Calculated properties

Compound & Symmetry & Case & Functional & Result \\
\hline
PrLaCl6 & P-6 & +0.8% biaxial strain in the (0001) plane & PBEsol & lattice parameter a 7.464 Å; unit-cell parameter c 4.222 Å; volumetric mass density 4.015 g/cc; avg. NN distance rNN 2.882 Å; shortest Pr nearest-neighbour distance 2.867 Å; d_max from Pr to its first coordination shell 2.932 Å \\
Al3B5N8 & Pm & - & PBE+D3(BJ) & lattice parameter a 4.801 Å; lattice parameter b 2.681 Å; unit-cell parameter c 12.67 Å; volumetric mass density 2.546 g/cc; avg. NN distance rNN 1.520 Å; angle between the a and c axes of the conventional cell 98.73 ° \\
In2Zn12Ni7Tm9 & Fm-3m & - & PBE & lattice parameter a 13.13 Å \\
Cd4HgZnS6 & Cm & at 3 GPa & PBE & lattice parameter a 17.83 Å; lattice parameter b 4.064 Å; unit-cell parameter c 8.160 Å; volumetric mass density 5.242 g/cc; avg. NN distance rNN 2.460 Å; shortest Hg nearest-neighbour distance 2.534 Å \\